Computed values

Compound; Symmetry; Theory; Computed energy band gap [eV]
orthorhombic CH3Br; Cmc2_1, orthorhombic; HSE06+D3; 6.03